Computed values

[DFT-PBE] Ti-Pd compound Ti3Pd5 (space group P4/mmm), (110) surface, 4.7 Å film: density of states within about 0.2 eV of the Fermi energy = 1.059 states/eV per atom